DFT results

r²SCAN+rVV10 run on triclinic CH₈N₄O₄S (P1̄, no. 2) finished: elastic constant C11 = 43.5 GPa, elastic constant C12 = 36.3 GPa, elastic constant C13 = 9.7 GPa, elastic constant C22 = 60.4 GPa, elastic constant C23 = 11.6 GPa, elastic constant C33 = 28.7 GPa
r²SCAN+rVV10 run on orthorhombic Rb₂Ce₂S₅ (Cmce, no. 64) finished: elastic constant C11 = 76.3 GPa, elastic constant C12 = 17.8 GPa, elastic constant C13 = 18.0 GPa, elastic constant C22 = 85.1 GPa, elastic constant C23 = 50.8 GPa, elastic constant C33 = 84.9 GPa
r²SCAN+rVV10 run on TaTe4I (P-1) finished: elastic constant C24 = 0.0 GPa, elastic constant C25 = -1.7 GPa, elastic constant C26 = 0.4 GPa, elastic constant C34 = 8.5 GPa, elastic constant C35 = 2.1 GPa, elastic constant C36 = -0.9 GPa
DFT-r2SCAN run on orthorhombic Ba₃Ga₂SnGe (Imm2, no. 44) finished: elastic constant C11 = 78.7 GPa, elastic constant C12 = 16.0 GPa, elastic constant C13 = 17.0 GPa, elastic constant C22 = 66.2 GPa, elastic constant C23 = 20.6 GPa, elastic constant C33 = 62.5 GPa
DFT-r2SCAN run on cubic Sc₇Sb (Fm3̄m, no. 225) finished: elastic constant C11 = 80.5 GPa, elastic constant C12 = 50.7 GPa, elastic constant C44 = 48.8 GPa
r²SCAN+U run on monoclinic FeIn₃Ti₂O₁₀ (P2₁, no. 4) finished: elastic constant C44 = 89.9 GPa, elastic constant C55 = 88.2 GPa, elastic constant C66 = 88.7 GPa, elastic constant C15 = -2.4 GPa, elastic constant C25 = -2.5 GPa, elastic constant C35 = -2.0 GPa
DFT-r2SCAN run on monoclinic Dy₂OS₂ (P2₁/c, no. 14) finished: elastic constant C46 = -1.0 GPa
r²SCAN+rVV10 run on C10H8Cl3N3OS (P-1) finished: elastic constant C11 = 21.5 GPa, elastic constant C12 = 9.5 GPa, elastic constant C13 = 12.1 GPa, elastic constant C22 = 15.3 GPa, elastic constant C23 = 6.5 GPa, elastic constant C33 = 36.5 GPa
DFT-r2SCAN run on EuV2O6 (C2/m) finished: elastic constant C44 = 65.8 GPa, elastic constant C55 = 44.9 GPa, elastic constant C66 = 21.5 GPa, elastic constant C15 = -26.7 GPa, elastic constant C25 = 0.4 GPa, elastic constant C35 = -27.5 GPa
DFT-r2SCAN run on triclinic Zn₃Ta₁₄S₂₄ (P1, no. 1) finished: elastic constant C24 = -2.4 GPa, elastic constant C25 = 0.9 GPa, elastic constant C26 = 3.7 GPa, elastic constant C34 = -0.3 GPa, elastic constant C35 = 3.0 GPa, elastic constant C36 = -1.3 GPa
DFT-r2SCAN run on monoclinic ordered CaIrIn₀.₅Al₁.₅ (Cm, no. 8) finished: elastic constant C11 = 83.8 GPa, elastic constant C12 = 26.9 GPa, elastic constant C13 = 34.8 GPa, elastic constant C22 = 135 GPa, elastic constant C23 = 71.3 GPa, elastic constant C33 = 118 GPa
DFT-r2SCAN run on orthorhombic EuPdIn₄ (Cmcm, no. 63) finished: elastic constant C11 = 104 GPa, elastic constant C12 = 34.5 GPa, elastic constant C13 = 53.2 GPa, elastic constant C22 = 110 GPa, elastic constant C23 = 42.7 GPa, elastic constant C33 = 76.2 GPa
DFT-r2SCAN run on monoclinic Ca₂Rh₂InSn₃ (Cm, no. 8) finished: elastic constant C46 = 0.1 GPa
DFT-r2SCAN run on NbMnNiPt (Pmmm) finished: elastic constant C44 = 130 GPa, elastic constant C55 = 141 GPa, elastic constant C66 = 140 GPa
DFT-r2SCAN run on orthorhombic RuO₂ (Pbcn, no. 60) finished: elastic constant C11 = 265 GPa, elastic constant C12 = 214 GPa, elastic constant C13 = 206 GPa, elastic constant C22 = 423 GPa, elastic constant C23 = 199 GPa, elastic constant C33 = 404 GPa
DFT-r2SCAN run on GaPO4 (Cc) finished: elastic constant C11 = 109 GPa, elastic constant C12 = 16.1 GPa, elastic constant C13 = 50.8 GPa, elastic constant C22 = 36.9 GPa, elastic constant C23 = 23.6 GPa, elastic constant C33 = 106 GPa